First-principles data

compound  space group  case  theory  remark  result  lab value
single Mo adatom on α-cristobalite SiO2(101) with 4.9 Si-CH3 per nm²  -  without surface reaction  rev-vdW-DF2  the same calculation in r2SCAN+rVV10 missed its lab check; rests on an intact structure that is metastable against reacting with the surface  E_bind vs. free atom (> 0 if bound) 0.23 eV  -
bare a-InGaZnO4  -  C atom (bonded to 3 H and C; C-C 1.52 Å) of intact adsorbed AlMe2(OiPr), adsorption density 0.86 nm⁻²  r²SCAN ΔSCF on r²SCAN+rVV10 geometries  not checked against measurements; one small patch, and a learned potential made the glass  chemical shift of the C 1s binding energy against C with 3 H and one C as neighbours in the free AlMe2(OiPr) molecule -0.27 eV; initial-state part of the C 1s shift (relative to C bonded to 3 H and C in gaseous AlMe2(OiPr)) 0.79 eV; final-state (screening) part of the C 1s shift (relative to C bonded to 3 H and C in gaseous AlMe2(OiPr)) -1.06 eV  -
Ge(001)–Al2O3 interface  -  Ge atom (bonded to 1 O at 1.75 Å and 3 Ge at 2.44 to 2.48 Å; 0.7 Å into the Ge from the interface) in a stack  HSE  one small model of the interface  IAO partial charge on Ge in the ground state 0.53 e  -
gas-phase ion-pair formation e⁻ + SeMe(NHMe) → SeMe⁻ + NHMe⁺ (rearranged) + e⁻  -  -  B2GP-PLYP-D3(BJ)//ωB97X-D3(BJ)  not checked against measurements  reaction threshold energy from thermochemistry at 0 K 6.49 eV  -
clean GaAs(110) surface  -  recoil ejection of As from the surface, 7.916 eV As recoil perpendicular to and away from the surface, outermost site, 3 As–Ga surface bonds, cell area 1.35 nm², 0 K, one run  r²SCAN molecular dynamics  -  potential energy change at 13.18 fs 0.92 eV; potential energy change at 24.25 fs 2.26 eV; potential energy change at 39.73 fs 3.76 eV; potential energy change at 58.73 fs 4.74 eV; potential energy change at 81.86 fs 5.37 eV; potential energy change at 109.38 fs 5.82 eV  -
amorphous In-Zn oxide (In:Zn = 5:1)  -  O atom (bonded to 4 In at 2.19 to 2.25 Å), defect-free, quenched sample 2  r²SCAN with semicore states  such values missed their lab check; a learned potential made the glass; the sign means little, as η is near 1  C_Q (e²qQ/h) of ¹⁷O -1.40 MHz  -
hexagonal ZrIr3B4  P63/m, #176  r2SCAN-relaxed structure  r²SCAN  -  ballistic conductance per unit area across the (0001) plane 0.539 ×10¹⁵ S/m²; ballistic conductance per unit area across the (10-10) plane 0.302 ×10¹⁵ S/m²; ballistic conductance per unit area across the (11-20) plane 0.302 ×10¹⁵ S/m²; ballistic conductance per unit area across the (10-11) plane 0.499 ×10¹⁵ S/m²  -
C15 Al2La  -  -  HSE  not checked against measurements  ρλ at constant λ 16.0 ×10⁻¹⁶ Ω m²  -
substrate-free Hf0.5Zr0.5O2 film 12 cation layers thick, cut parallel to the (110) plane of the tetragonal P42/nmc crystal  -  pristine surface, alternating planes of hafnium and zirconium, indexed using lattice parameters 3.6, 3.6 and 5.2 Å  r²SCAN+rVV10  not checked against measurements; it may have no barrier to the lower form; only metastable  out-of-plane distance between metal-ion layers 7 and 8, numbered from the termination with the higher vacuum level 2.537 Å; out-of-plane distance between metal-ion layers 8 and 9, numbered from the termination with the higher vacuum level 2.566 Å; out-of-plane distance between metal-ion layers 9 and 10, numbered from the termination with the higher vacuum level 2.583 Å; out-of-plane distance between metal-ion layers 10 and 11, numbered from the termination with the higher vacuum level 2.653 Å; out-of-plane distance between metal-ion layers 11 and 12, numbered from the termination with the higher vacuum level 2.664 Å  -
gas-phase reaction Ti(OMe)3(OEt) → Ti(OMe)3 + OEt  -  -  a collision-limit estimate on ωB97M(2)//PBE0-D3(BJ)  not checked against measurements  log10 k∞ (s⁻¹), upper bound, 200 °C -22.0; log10 k∞ (s⁻¹), upper bound, 300 °C -14.4; log10 k∞ (s⁻¹), upper bound, 400 °C -9.0  -
near-interface V_O, a-Al2O3 on bixbyite In2O3(001)  -  0.1 Å into the amorphous Al2O3 from interface 1, total charge +1, reaction: H in the O vacancy → the vacancy + H on a nearby anion  r²SCAN  one path at one site in one model; only H's modes are counted; not checked against measurements  ΔZPE of the forward barrier for H -0.064 eV; ΔE_ZPE‡ (forward, D) -0.046 eV; zero-point energy correction to the reverse barrier for hydrogen -0.197 eV; ZPE(transition state) − ZPE(final state) for deuterium -0.139 eV; zero-point vibrational energy (ZPVE) correction to the energy of reaction, with H 0.133 eV; ΔE_ZPE (reaction, D) 0.094 eV  -
beta-Si3N4  P63/m  C on Si's site next to C on Si's site, charge +1, spin 1/2, about Cs symmetry, nucleus: Si with 4 N at 1.71 to 1.77 Å, 3.95 Å from the atom with the most spin, mean of 2 alike  DD-PBE0 on HSE06 geometries  the isotropic part lacks core polarization  Si-29 contact hyperfine constant -3.25 MHz; anisotropic ²⁹Si hyperfine constant b (A∥ = a + 2b) -0.78 MHz  -
bare, unpassivated (0001) surface of the α polymorph of Al2O3  -  intact adsorbed SiH3(NiPr2), adsorption density 0.73 nm⁻²  r²SCAN on r²SCAN+rVV10 geometries  at best metastable, as a reacted form is lower  adsorption-induced vacuum level shift ΔE_vac (relative to the surface without adsorbate) -0.57 eV  -
single gas-phase pair of neutral B and Ne atoms  -  lowest state found, φ defined by V(r) = (Z_1Z_2e²/4πε_0r)φ(r)  scalar-relativistic r²SCAN  not checked against measurements  screening function φ(1.2 Å) 0.00751; screening function φ(1.3 Å) 0.00584; screening function φ(1.4 Å) 0.00467; screening function φ(1.5 Å) 0.00377; screening function φ(1.6 Å) 0.00305; screening function φ(1.8 Å) 0.00192  -
fluorite-type AuAl2  -  -  r²SCAN  -  cell parameter a 6.012 Å  a = 5.995 Å (C1)
amorphous In-Ga-Zn oxide (In:Ga:Zn = 3:1:1)  -  In atom (bonded to 5 O; to 6 O without the defect; 2.41 Å from the defect) at an O vacancy holding one H (charge +1; as H on metal; the missing O was bonded to 2 In and 2 Zn; nearest metals Zn at 2.0 Å, In at 2.1 Å, In at 2.4 Å, Zn at 2.6 Å and Zn at 3.1 Å)  LAK on r²SCAN geometries  such values missed their lab check, which had only other elements; a learned potential made the glass  nuclear quadrupole interaction constant C_Q(¹¹⁵In) 295 MHz  -
Ga2O3 with an amorphous structure  -  Ga atom (neighbours O at 1.86, 1.87, 1.88 and 1.90 Å; nearest metal Ga at 2.89 Å; 2.11 Å from the defect) at an O vacancy (charge +2; the missing O was bonded to 3 Ga; nearest metals Ga at 1.9 Å, Ga at 2.0 Å, Ga at 2.1 Å, Ga at 2.7 Å and Ga at 2.9 Å)  HSE06 on r²SCAN geometries  such values missed their lab check; a learned potential made the glass  C_Q(⁷¹Ga) -17.4 MHz; η (EFG) 0.79  -
monoclinic HfO2(001) on amorphous SiO2  -  O atom (bonded to 1 Si at 1.69 Å and 2 Hf at 2.12 Å; 2.8 Å from the defect's centre; 0.1 Å into the monoclinic HfO2 from the interface) at interstitial H (charge -1; 2.3 Å into the amorphous SiO2 from the interface) in a stack  PBEsol ΔSCF on HSE06 geometries  atoms' shifts narrowly missed their lab check; one small model of the interface; includes a wider rearrangement of the stack; atoms move off their sites  ΔBE (O 1s, same atom, with defect minus without) 1.28 eV; initial-state O 1s binding energy shift relative to the same atom in the defect-free structure 0.79 eV; screening part of the defect-induced O 1s core-level shift (same atom, with vs. without the defect) 0.49 eV  -
clean Cu(111)  -  reaction nPrCOOH → C4H7O2* + H* (by O-H scission; nPrCOOH = butanoic acid), A = 0.88 nm² per cell  r²SCAN+rVV10  not checked against measurements  annealed-surface reaction energy, separated reactants to adsorbed products -1.30 eV  -
Mo_3/RuAl(110) (clean surface)  -  most stable isomer not lying flat on the surface  GGA-PBEsol  -  shortest Mo-Mo distance in the cluster 2.20 Å; min. distance to a surface ruthenium atom 2.40 Å; cluster charge by Bader (QTAIM) partitioning 0.23 e; Hirshfeld-partitioned net spin moment on the supported cluster 0.0 μ_B; adhesion energy of the cluster to the support, without cluster relaxation energy (positive = attractive) 8.41 eV  -
gas-phase reaction WPhCl5 → WCl5 + Ph  -  -  ωB97M-V//PBE0-D3(BJ)  not checked against measurements; spin-orbit coupling is treated only roughly  BDE at 298 K 116.2 kJ/mol; Gibbs free energy of reaction at 298 K and 1 bar 63 kJ/mol; Gibbs free energy of reaction at 500 K and 1 bar 25 kJ/mol; Gibbs free energy of reaction at 700 K and 1 bar -13 kJ/mol  -
β-SiC  -  Li_i, optimal growth conditions for doping, Li at -0.17 eV on a chemical-potential scale where the pure element is 0  r²SCAN with HSE06 band edges  a lower state may be missing; not checked against measurements  formation energy at the VBM for charge state +1 -0.25 eV; defect formation enthalpy with the Fermi energy at midgap 0.87 eV  -
Rh(C2H4)2Cp adsorbed on Rh(111) precovered with 3.8 NH per nm²  -  in-plane cell area 1.57 nm²  rev-vdW-DF2  this method missed its lab check on clean surfaces  formation energy (against Rh(C2H4)2Cp(g)) -0.90 eV; ΔE_ads relative to the clean surface (positive = weaker adsorption) 0.51 eV  -
gas-phase electron-impact dissociative ionization e + SiH2(AsH3) → SiH(AsH3)⁺ + H + 2e  -  -  ωB97M-V//ωB97X-D3(BJ)  not checked against measurements  reaction threshold energy from thermochemistry at 0 K 9.96 eV  -
cubic LiPdIn2  Fm-3m, #225  r2SCAN-relaxed structure  r²SCAN with spin–orbit coupling + Boltzmann transport with a constant relaxation time  the same calculation in r2SCAN missed its lab check on Hall coefficients for a constant mean free path  initial slope dρ_H/dB of the ordinary Hall resistivity at 295 K (negative if electron-like) 1.71 ×10⁻¹⁰ m³/C  -
gaseous Rh(PH3)  -  name: (phosphine)rhodium  CCSD(T)//ωB97X-D3(BJ)  not checked against measurements  vertical ionization potential 7.10 eV; IE_ad 6.93 eV; vertical EA 0.35 eV  -
B- and P-doped silica glass with B:P:Si = 3:2:14 (simulated as Si28B6P4O75)  -  reaction B-O + NH3 → B-NH2 + H-O of one molecule with one B-O bond, typical-bond average, N = 3  r²SCAN+rVV10  this method missed its lab check on reaction energies; the glass is a bond-switching model  reaction energy relative to the gas-phase molecule and the pristine glass (negative = exothermic) 0.10 eV  -
bimolecular gas-phase exchange MoO2I2 + SiH2Cl2 → MoO2ClI + SiH2ClI  -  -  ωB97M-V//ωB97X-D3(BJ)  not checked against measurements  enthalpy of reaction at 298 K 16.9 kJ/mol; free enthalpy of reaction ΔrG at 100 °C and 1 bar 11.4 kJ/mol; free enthalpy of reaction ΔrG at 200 °C and 1 bar 9.8 kJ/mol; free enthalpy of reaction ΔrG at 300 °C and 1 bar 8.2 kJ/mol; free enthalpy of reaction ΔrG at 400 °C and 1 bar 6.5 kJ/mol  -
amorphous phase of In-Ga-Zn-O with 1:1:4 cation stoichiometry  -  Zn atom (bonded to 4 O at 1.88 to 2.07 Å), defect-free, melt-quenched sample 2  HSE06 on r²SCAN geometries  such values missed their lab check; a learned potential made the glass  zinc-67 quadrupolar coupling C_Q 21.7 MHz  -
hydroxylated m-ZrO2(-111) with 4.5 bridging OH/nm²  -  tetrakis(dimethylamido)hafnium adsorbed on a full inhibitor layer of butanethiol (bound by BuSH + OH* → C4H9S* + H2O; 3.0 per nm²), 10 Pa gas pressure, 1.33 nm² cell  transition-state theory on rev-vdW-DF2//r²SCAN+rVV10  not checked against measurements; with estimated vibrations  log10(equilibrium coverage) of the molecularly adsorbed species at 250 °C, as a fraction of sites and with reactions neglected -7.6  -
single gas-phase pair of neutral Cd and Xe atoms  -  lowest-lying electronic state obtained  scalar-relativistic r²SCAN  -  highest occupied molecular orbital energy at a separation of 3.75 Å -5.68 eV  -
a-In2O3:O_i  -  at a site where it rests at charge 0 as a peroxide ion, with O bonded to In at 2.24 Å, In at 2.37 Å, In at 2.47 Å, and O bonded to In at 2.28 Å, In at 2.29 Å, In at 2.31 Å  r²SCAN  a learned potential made the glass; not checked against measurements, and a related check on crystals missed; a single hole may be bound too weakly; one site in one model  (-/0) thermodynamic transition level below the conduction band edge 0.18 eV; (2-/-) thermodynamic transition level below the conduction band edge 0.45 eV; (-/0) thermodynamic transition level above the valence band edge 1.00 eV; (2-/-) thermodynamic transition level above the valence band edge 0.73 eV  -